Simulation summary

gas-phase EI fragmentation WH₂Cl₃ + e⁻ → [WHCl₃]⁺ + H + 2e⁻ | PBE0-D3(BJ)//ωB97X-D3(BJ) (remark: not checked against measurements; a structure keeps a stray imaginary mode) | minimum energy thermochemically required for the reaction at 0 K: 10.34 eV